Calculated properties

Ba2Sr3Pd (space group Immm), (100) facet, d_slab = 8.8 Å | HSE12 | work function 2.47 eV
Ta3Nb5N6 (space group Amm2) | vdW-DF-cx (remark: doubtful: it includes the strain energy of another functional's geometry) | formation energy -1.33 eV/atom
Pd4Au2Cu5 (space group C2/m), (100) facet, d_slab = 6.4 Å | optB88-vdW (remark: doubtful) | density of states within about 0.2 eV of the Fermi level 0.443 states/eV per atom
Zr2ZnIn (space group P4/mmm), (110) surface, 8.6 Å film | r²SCAN | density of states within about 0.2 eV of the Fermi level 0.942 states/eV per atom
Fe2Zr2CSi2 (space group C2/m) | r²SCAN (remark: doubtful: it includes the strain energy of another functional's geometry) | formation energy -0.64 eV/atom
Cd2Zn5HgS2Te6 (space group Amm2) | Stillinger-Weber (force field) | bulk modulus 58 GPa
PbCdSn2Se4 (space group P-1), In substituting for Pb, 1 in 4 | HLE16 | calculated widest gap near the Fermi level 0.532 eV | calculated gap between filled and empty levels 0.000 eV
ZnSe (zinc selenide) (space group Cmc21) | MACE-MPA-0 (machine-learned potential) | bulk modulus 59 GPa [measured: ZnSe (zincblende, F-43m): bulk modulus 62.4 GPa]
SrCrMn2F8 (space group Cmmm) | GGA-PBEsol (remark: not the ground state) | bulk modulus 70 GPa
Nb2WMo (space group P4/mmm), neutral tungsten-on-molybdenum antisite, supercell size: 32 atoms, reference: pure elements | HSE06 (remark: doubtful: it includes the strain energy of another functional's geometry) | formation energy 0.21 eV
RbCu2Br3 (space group Cmcm), neutral bromine-site vacancy (5-fold site), simulation box of 24 atoms | r²SCANh (remark: doubtful) | calculated widest gap near the Fermi level 1.083 eV
CdSn3Se4 (space group R-3m), (10-10) facet, d_slab = 4.8 Å | HISS (remark: doubtful: the cells may differ in a second way, such as a distortion that only some of them made, so their differences needn't come from the stated change) | ionization potential 4.72 eV